As substituting for C (4-fold site) in GeSi3C3Sn [Amm2] (1 in 12) was studied in r2SCAN, where its lattice parameter a equals 3.400 Å, its unit-cell edge length b equals 6.976 Å, its lattice parameter c equals 9.857 Å, its mean distance between the dopant and its 2 nearest neighbours equals 2.289 Å and its volumetric strain based on volume per atom equals 4.238 %.

Within PBEsol, the LaPdAs (11-20) surface [#194] (4.4 Å thick film) is found to have a surface formation energy of 1.23 J/m^2.

A neutral Se vacancy defect in a sheet of palladium selenite (40-atom simulation cell) was studied in r2SCAN, where its thickness between the outermost atoms equals 4.536 Å, its mean radial displacement of the defect's first coordination shell (positive outward) equals -0.124 Å and its largest displacement of a host atom equals 0.937 Å.

the CaTaN<sub>2</sub> (10-10) surface [#166] (4.5 Å thick film) was studied in r2SCAN, where its calculated band-gap energy equals 0.00 eV.